First-principles data

crystal; symmetry; case; lab value; functional; remark; result
silyl-transfer reaction HfF4 + SiH2Cl2 → Hf(SiHCl2)F3 + HF in the gas phase; -; -; -; PW6B95-D3(BJ)//ωB97X-D3(BJ); "not checked against measurements; the saddle lies below the separated products"; activation enthalpy at 298 K (from separated reactants, singlet path) 193.3 kJ/mol
SiO2/Si(001) (model 3); -; Si dangling bond (backed by three Si, a centre of the Pb family) with added H near the interface, 0.9 Å from interface 1 on the Si side; -; hybrid DFT (HSE06); "one site in one model; a lower structure may be missing; this method missed its lab check"; "binding energy (positive if bound) relative to a free H atom (charge 0 before and after) 3.44 eV; binding energy (positive if bound) relative to a free H atom (Fermi level at the VBM of Si) 3.44 eV; binding energy (positive if bound) relative to a free H atom (Fermi level at mid-gap of Si) 3.44 eV; binding energy (positive if bound) relative to a free H atom (Fermi level at the CBM of Si) 3.16 eV"
AlN(10-10), with one F on each top Al and one H on each top N, after replacing 1.1 N per nm² by 3 F each; -; reaction N(surface) + 3 HF(g) → 3 F(surface) + NH3(g), 0.93 nm² cell; -; rev-vdW-DF2//r2SCAN+rVV10; "not checked against measurements; a rebuilt layer, which a real surface needn't reach"; mean reaction energy (from zero up to this coverage) -2.10 eV
free-standing (001) slab of tetragonal (P42/nmc) ZrO2 with 6 cation layers; -; indexed with a = 3.6 Å, b = 3.6 Å, c = 5.2 Å, 1 × (O → 2 F) per 26 Å² surface cell on each side; -; r2SCAN+rVV10; "not checked against measurements; the film left that phase as it relaxed, and what it became depends on the search"; "effective coordination number in cation layer 1 (counted from the surface, mean of both faces) 6.0; effective coordination number in cation layer 2 (counted from the surface, mean of both faces) 6.6; effective coordination number in cation layer 3 (counted from the surface, mean of both faces) 6.7"
4H-silicon carbide; -; B–vacancy complex (B_{C}–V_{C}), 4H polytype, charge 0, spin 1/2, on the quasi-cubic site of C and the quasi-cubic site of C, about C1 symmetry, nucleus: C with 4 Si at 1.85 to 1.89 Å, 1.85 Å from the atom with the most spin; -; r2SCAN on HSE06 geometries; -; net spin on the atom (in its Voronoi cell) 0.038 electrons
α-quartz SiO2; P3221; interstitial N, charge +1, C1 symmetry; -; DFT (r2SCAN); -; "bond length N-O (at the defect) 1.211 Å; net spin moment 0 μB"
Au cluster of 6 atoms on θ-TaN(0001) with the next N layer fully replaced by NH; -; unreacted with the surface; -; RPBE; "the same calculation in r2SCAN+rVV10 missed its lab check; a larger cell may hold a lower, longer shape; an idealized termination"; energy of the heaped or upright form less the flat-lying form 0.16 eV
orthorhombic TiSi2 (titanium disilicide); Fddd; (010) surface, outer planes as cut: Si/Ti/Si/Si at depths of 0.0/0.7/1.4/2.1 Å, axes: 4.8 × 8.3 × 8.5 Å; TiSi2 (Fddd): work function 4 eV; rev-vdW-DF2; not checked against measurements; work function 4.7 eV
Si (silicon); -; B–In complex (B_{Si}–In_{Si}), charge -1, spin 1/2, about C3v symmetry, nucleus: B with 3 Si at 2.04 Å and 1 In at 2.46 Å, part of the defect and with the most spin; -; r2SCAN on HSE06 geometries; in a test radical the isotropic part was over 25% off the all-electron value; "isotropic ¹¹B hyperfine coupling a 44.2 MHz; axial ¹¹B hyperfine coupling b (A∥ = a + 2b) 17.1 MHz"
Ruddlesden-Popper Sr4Ti3O10 with 2 Al for Ti and 1 O vacancy in 2 formula units; -; lowest arrangement found, stress-free, space group Amm2, the ideal Ruddlesden-Popper cell's axes a ≤ b; -; DFT (PBEsol); the same calculation in r2SCAN+rVV10 missed its lab check; "soft-mode frequency along a 151 cm-1; soft-mode frequency along b 151 cm-1; soft-mode frequency along c 169 cm-1; soft-mode share of the ionic permittivity along a 0.14; soft-mode share of the ionic permittivity along b 0.14; soft-mode share of the ionic permittivity along c 0.32"
the reaction BH* → B* + H* on W(110); -; -; -; optB88-vdW//rev-vdW-DF2; the same calculation in rev-vdW-DF2 missed its lab check; activation barrier from the adsorbed reactant 0.62 eV
dissociation of adsorbed NH3 into adsorbed NH2 and H on Mo(110); -; -; -; RPBE//rev-vdW-DF2; not checked against measurements; reaction energy (each species adsorbed separately) -0.65 eV
dissociation of adsorbed CH2C into adsorbed CHC and H on Pt(111); -; -; -; r2SCAN+rVV10//rev-vdW-DF2; not checked against measurements; reaction energy (each species adsorbed separately) 0.76 eV
two-atom system of uncharged P and Cu in free space; -; lowest-lying electronic state obtained; -; scalar-relativistic r2SCAN; -; "highest occupied orbital energy (0.5 Å apart) -6.46 eV; highest occupied orbital energy (0.6 Å apart) -6.51 eV; highest occupied orbital energy (0.7 Å apart) -6.42 eV; highest occupied orbital energy (0.8 Å apart) -6.22 eV; highest occupied orbital energy (0.9 Å apart) -5.74 eV; highest occupied orbital energy (1 Å apart) -5.36 eV"
V_O near the a-HfO2/a-In3GaZn2O8 interface; -; at a depth of 1.1 Å in amorphous HfO2 from interface 1, with 2 Hf and 1 Zn nearest neighbors; -; TASK; "one site in one model; shallow levels aren't counted; a lower structure may be missing"; stable charge across the gap of amorphous In3GaZn2O8 2 e
tetragonal YZnSn2; P4/nmm; r²SCAN geometry; -; r2SCAN + Boltzmann transport with a constant mean free path; not checked against measurements; "transverse orbital magnetoresistance Δρ/ρ (averaged over three axes, with field times mean free path at 100 T nm) 3.0 %; transverse orbital magnetoresistance Δρ/ρ (averaged over three axes, with field times mean free path at 1000 T nm) 68 %; longitudinal orbital magnetoresistance Δρ/ρ (averaged over three axes, with field times mean free path at 100 T nm) 2.0 %; longitudinal orbital magnetoresistance Δρ/ρ (averaged over three axes, with field times mean free path at 1000 T nm) 37 %"
amorphous InGaZnO4 generated with a cooling rate of 3 K/ps; -; "O atom (neighbours Ga at 1.85 Å (which has 5 O), Zn at 2.07 Å (5 O), In at 2.12 Å (6 O); H at 2.16 Å; 2.16 Å from the defect) at interstitial H (charge 0; as H on metal; nearest metals Zn at 1.8 Å, Ga at 2.2 Å, Zn at 2.4 Å, Zn at 2.6 Å and Ga at 2.7 Å)"; -; DFT (r2SCAN); "a learned potential made the glass; this form is never the stable one in HSE06"; "net s spin on the atom (in its PAW sphere) 0.005 electrons; net p spin on the atom (in its PAW sphere) 0.136 electrons"
H-occupied O vacancy in amorphous In-Zn oxide with In:Zn = 5:1; -; -; -; DD-PBE0; "a learned potential made the glass; not checked against measurements; leaves out sites that trap nothing; some of its traps are shallow in r2SCAN, and may ionise in a larger cell"; "standard deviation over sites of the transition level (+1/-1) 0.30 eV; standard deviation over sites of the transition level (+1/-1, after any downhill hop at each charge) 0.23 eV"
Ru(0001) surface with a 1/4 ML p(2×2) oxygen adlayer in hcp hollow sites; -; intact adsorbed Ta(NMe2)5, surface coverage 0.99 nm⁻²; -; r2SCAN on r2SCAN+rVV10 geometries; -; work function with the adsorbate 3.59 eV
Ir thermal ALD (CpIr(C2H4)2/purge/HCOOH/purge) on Ir(211); -; doses: 10 Pa for 2 s then 100 Pa for 10 s, with 5 s purges; -; a mean-field microkinetic model on optB88-vdW//rev-vdW-DF2 (worse than guessing on published processes); "this model missed its lab check; every site acts as a step edge in the model; the precursor already loosens a ligand as it lands; the model has no sink for the precursor's carbon, so any that stays limits growth; no growth of Ir, with solid C favoured; that may be false, as this functional puts deposition too far uphill; not yet steady; a gap in growth may be false, as a full layer can jam in the model"; net Ir growth per cycle (200 °C) 0.028 atoms/nm²
Cu(100) with 1.0 F/nm² on the terrace; -; etch step *Cu + *F → CuF(g) (the Cu is an adatom, and takes F from the terrace), 1.01 nm² surface cell; -; r2SCAN+rVV10; -; Bader charge of the reacting F atom at the transition state -0.74 e
amorphous oxide of Ga and Zn in the atomic ratio 1:1; -; "O atom (bonded to 1 Ga and 3 Zn; 3.00 Å from the defect) at an O vacancy holding one H (charge -1; as H on metal; the missing O was bonded to 2 Ga and 2 Zn; nearest metals Ga at 1.3 Å, Zn at 1.8 Å, Zn at 2.1 Å, Zn at 3.2 Å and Zn at 3.4 Å)"; -; DFT (r2SCAN); "not checked against measurements; a learned potential made the glass; metals trap two of the electrons, and in HSE06 such forms are almost never as stable as charge +1; without the cell's charged background, about 0.2 eV higher per unit of positive charge; with the core hole its sign may differ"; "initial-state O 1s binding-energy shift (relative to its element's mean in the defect-free film) -0.36 eV; initial-state O 1s binding-energy shift (relative to the same atom without the defect) -0.16 eV"
wurtzite-type GaN; -; film orientation (0001), biaxial strain ε = 0%; -; r2SCAN+rVV10; -; "mean Bader charge of Ga 1.67 e; mean Bader charge of N -1.67 e"
substitutional aluminum at the Zr site in the 180° polarization domain wall lying on (010) in Pca2_1 ZrO2; -; tetragonal mode in antiphase across the wall, in-register polar layers (Pbca-like), -1 charge state, defect position (0, 0, 0) in nonpolar parent cell units, one defect every 54 Å² of wall, wall motion via oxygen crossing the cation layer; -; r2SCAN on r2SCAN+rVV10 geometries; "not checked against measurements; uncorrected for its images' field, which can attract the wall"; "barrier for the wall to step through the defect (easier direction) 0.521 eV; barrier for the wall to step through the defect (harder direction) 0.776 eV; highest overall climb for the wall to pass the defect (easier direction) 0.932 eV; highest overall climb for the wall to pass the defect (harder direction) 0.949 eV"
gaseous Al(SiMe3)Cl⁻; -; singlet, anion of: chloro(trimethylsilyl)aluminium; -; ωB97X-D3(BJ); -; "Al-Si distance 2.548 Å; Al-Cl distance 2.293 Å; Cl-Al-Si angle 89 degrees"
aqueous hydrolysis of the germanium model compound Ge(GeH3)2(OH)-GeH3 at the Ge-Ge bond; -; in pure water, 3 extra waters treated explicitly, direct reaction without adduct formation, not the most favorable pathway found; -; r2SCAN-D4/SMD//B3LYP-D4; "this method missed its lab check; the vibrations don't confirm a saddle; ωB97M-V's barriers for Ge and SiGe are far above those from measured etch rates"; Gibbs energy barrier at 25 °C (largest rise from the reactants or any minimum reached first) 138.6 kJ/mol
O_i in a-Ga2O3; -; peroxo species when q = 0, r(O–Ga) = 1.93, 1.96 Å and, for the partner atom, r(O′–Ga) = 2.03, 2.12 Å; -; HSE06 (relaxed in HSE06); "a learned potential made the glass; not checked against measurements, and a related check on crystals missed; one site in one model"; transition level above valence band (0/-2) 1.67 eV
gaseous SiMe3(SH); -; name: trimethyl(sulfanyl)silane; -; ωB97M-V without VV10//ωB97X-D3(BJ); -; dipole moment 1.77 D
O-deficient orthorhombic Pca2_1 HfO2 with uncompensated vacancies on 1.56% of the O sites; -; single-domain (001)-oriented film, +2% biaxial strain, Hf32O63 supercell, axis 1 along the long axis, axis 3 along the polarization referenced to fluorite; -; DFT (r2SCAN); not checked against measurements; piezoelectric constant d33,f of a clamped film (along its normal) -5.86 pm/V
HfO2 (Pca2₁) doped with Ti at 6.25% of the cation sublattice; -; 0 GPa, one Hf30Ti2O64 quasirandom supercell, spatially uniform +P to −P switching, tetragonal pathway; -; r2SCAN+rVV10; -; "mean travel of the anions relative to the cations 0.569 Å; effective charge of an anion over its travel -1.95 e"
antipolar orthorhombic (Pbca) ZrO2 with Gd on 6.25% of the cation sites and compensating vacancies on 1.56% of the O sites; -; stress-free, one quasi-random Zr30Gd2O63 cell; -; DFT (r2SCAN); not checked against measurements; "shortest edge of the pseudocubic cell 5.066 Å; middle edge of the pseudocubic cell 5.130 Å; longest edge of the pseudocubic cell 5.286 Å"
the gas-phase reaction [AlH2(OEt)]2 → 2 AlH2(OEt); -; -; -; ωB97M(2)//PBE0-D3(BJ); not checked against measurements; dissociation enthalpy at 298 K 244.7 kJ/mol